First-principles data

y-Y2Si2O7, (101) surface | r2SCAN | surface energy γ: 1.1 J/m2
YMoC2 [Pnma], (101) surface | PBEsol | surface energy γ: 1.8 J/m2
LiMg3Hg [Cmcm], (100) surface | r2SCAN | surface energy γ: 0.8 J/m2
pyrite-type ZnSe2 [Pa-3], (201) surface | r2SCAN | surface energy γ: 0.3 J/m2